{"formula": "rhombohedral GaS", "sg": "R-3m", "measured": "GaS (P63/mmc): formation enthalpy -46.4 kcal/mol (298 K, combustion calorimetry)", "xc": "PBE+D3(BJ)", "formation energy [eV per atom]": -0.7}
{"formula": "trigonal NaCdCrF6", "sg": "P-31c", "xc": "PBE+U", "formation energy [eV per atom]": -2.9}